Calculated properties

Calculations on hydrolysis of the Si-N bond of SiF2-NH in ring SiF2NH(SiH2NH)3, a cluster model of silicon nitride, in water (3 further explicit waters, in pure water, associative path) with LC-ωPBE-D3(BJ)/SMD//B3LYP-D4 (remark: this method missed its lab check) yield a G(INT3, adduct) − G(separated reactants) at 25 °C of 1.0 kJ mol⁻¹, a relative Gibbs energy of TS4 (Si-N bond breaking, 25 °C, separated reactants set to zero) of 18.3 kJ mol⁻¹ and a Gibbs free energy of the product complex relative to the separated reactants at 25 °C of -25.0 kJ mol⁻¹.
Calculations on H2PO4⁻-mediated Si–N bond breaking in the Si(NH2)2F-N(SiH3)2 cluster model of silicon nitride in water (3 further explicit waters, etchant at 1 mol/L, associative path) with ωB97M-V/C-PCM//B3LYP-D4 (remark: this method missed its lab check) yield a G(INT3, adduct) − G(separated reactants) at 25 °C of -58.2 kJ mol⁻¹, a ΔG_IM4 relative to the sum of the isolated reactants (adduct, T = 25 °C) of -6.2 kJ mol⁻¹, a G(TS5, Si–N cleavage) − G(separated reactants) at 25 °C of 4.3 kJ mol⁻¹ and a Gibbs free energy of the product complex relative to the separated reactants at 25 °C of -35.7 kJ mol⁻¹.